With TM, we obtain for Si3C (space group P-3m1) a density of states within about 0.2 eV of the Fermi energy of 0.227 states/eV per atom.

Calculations on TaNbCu3Al3 (space group P4mm) with PET-OMAD-S (machine-learned potential) yield a V/N of 14.5 Å3/atom.